Computed values

With r2SCAN+U+rVV10, we obtain for TlFe(CO3)(SeO3) (R3) a stabilisation energy of spiral magnetic order with respect to the lowest-energy collinear order of 2.5 meV per magnetic atom, a spin-spiral rotation angle per unit length of 228 ° per nm, a spin-spiral period length 2π/q of 16 Å and an angle away from parallel or antiparallel alignment for the spiral's nearest rotating spins of 60 °.